At the transition-state theory on r²SCAN+rVV10 level, a single Bi adatom at a B step (with a triangular microfacet) of Al(111) (remark: this method missed its lab check on barriers) shows a Γ_hop per path for step descent at 25 °C of 160000 s⁻¹, a Γ_hop per path for step descent at 100 °C of 3.9e+06 s⁻¹, a Γ_hop per path for step descent at 250 °C of 1.5e+08 s⁻¹ and a Γ_hop per path for step descent at 400 °C of 1.1e+09 s⁻¹.